| crystal | space group | method | hole mass (in the ab plane) [m_e] | hole mass (along c) [m_e] |
|---|---|---|---|---|
| MnNdPO | P4/nmm, No. 129 | DFT (r2SCAN) | 0.75 | 16 |